Computed values

Task: estimate the PBEsol+D3 result for the (010) surface plane of monoclinic As₂GaIn₄Sb₃ (Cm) (4.4 Å film).
Answer: IP 4.88 eV

Q: What does GGA-PBE give for the (010) surface of TiPtSi2 (Pmc21) (14.0 Å film)?
A: The mean density of states in a window of roughly ±0.2 eV centred on E_F is 0.612 states/eV per atom.

Q: What does PBE+D3(BJ) give for the (110) surface plane of beta′-CuZn (8.2 Å film) (remark: doubtful: it includes the strain energy of another functional's geometry)?
A: The E_surf is 1.80 J/m^2.

Task: estimate the optB88-vdW result for a two-dimensional (2D) nanosheet of monoclinic Cl₄Hf₃N₄Zr (Cm) (1 layer) (remark: doubtful: it includes the strain energy of another functional's geometry).
Answer: formation energy from the elements -2.18 eV/atom